formula & space group & method & result \\
\hline
tetragonal Ag$_{4}$SiTe$_{5}$ & I4 & r2SCAN+rVV10 & elastic tensor component C$_{11}$ 90.2 GPa; elastic tensor component C$_{12}$ 37.1 GPa; elastic tensor component C$_{13}$ 37.2 GPa; elastic tensor component C$_{33}$ 89.8 GPa; elastic tensor component C$_{44}$ 17.2 GPa; elastic tensor component C$_{66}$ 29.2 GPa \\
C22H16Cl2CuN8O8 & P-1 & r2SCAN+rVV10 & C–H nearest-neighbor distance 1.08 Å; C–N nearest-neighbor distance 1.33 Å; O–Cl nearest-neighbor distance 1.44 Å; Cu–N nearest-neighbor distance 1.98 Å \\
tetragonal AlSnZr$_{6}$ & P4/mmm & DFT (r2SCAN) & formation energy per atom -0.35 eV atom⁻¹ \\
orthorhombic Cs$_{4}$S$_{11}$Ta$_{2}$ & Pca2$_{1}$ & r2SCAN+rVV10 & V/N 29.7 A^3/atom \\